Computed values

Calculations on ZrTiSn2S4Se4 in #2 with optB88-vdW (remark: doubtful: it includes the strain energy of another functional's geometry) yield a ΔH_mix relative to ZrSnS2Se2 (C2/m) and TiSnS2Se2 (C2/m) of 2.589 meV per atom.